First-principles data

[HSE06 on r2SCAN geometries] GaAs (F-43m) with Ca on 6.25% of the Ga sites (1.4×10²¹ cm⁻³), periodic array of neutral dopants, at the undoped r2SCAN lattice, no spin-orbit coupling (remark: not checked against measurements): hole–dopant scattering potential (rms matrix element × cell volume) for states 0.78 Å⁻¹ apart and 0.29 eV from the band edge = 75 eV Å³
[r²SCAN] P-4m2 GaAlAs₂ doped with 1.4×10²¹ cm⁻³ C (6.25% of the As sites), chemically ordered alloy, periodic neutral impurities, r2SCAN lattice of the undoped host, spin-orbit coupling neglected (remark: not checked against measurements): hole–dopant scattering potential (rms matrix element × cell volume) for states 0.78 Å⁻¹ apart and 0.23 eV from the band edge = 55 eV Å³
[r²SCAN] GaSb (F-43m) with C on 1.56% of the Sb sites (2.7×10²⁰ cm⁻³), periodic array of neutral dopants, at the undoped r2SCAN+rVV10 lattice, no spin-orbit coupling (remark: not checked against measurements): hole–dopant scattering potential (rms matrix element × cell volume) for states 0.45 Å⁻¹ apart and 0.22 eV from the band edge = 19 eV Å³
[r²SCAN] Mg-substituted Ge (Fd-3m, dopant site fraction 3.12%, dopant density 1.4×10²¹ cm⁻³), periodic dopants in the neutral charge state, undoped r2SCAN lattice vectors, spin-orbit effects omitted, bottom of the conduction band taken at L (remark: not checked against measurements): hole–dopant scattering potential (rms matrix element × cell volume) for states 0.78 Å⁻¹ apart and 0.40 eV from the band edge = 180 eV Å³
[TASK on r2SCAN geometries] InAlP2 (P-4m2) with Zn on 12.5% of the In sites (1.4×10²¹ cm⁻³), ordered alloy, periodic array of neutral dopants, at the undoped r2SCAN lattice, no spin-orbit coupling (remark: not checked against measurements): hole–dopant scattering potential (rms matrix element × cell volume) for states 0.78 Å⁻¹ apart and 0.21 eV from the band edge = 52 eV Å³